Simulation summary

Crystal & Space group & Theory & Volume [Å³/atom] \\
\hline
AuBi$_2$ & Fm$\bar{3}$m, cubic & SevenNet-0 (machine-learned potential) & 29.5 \\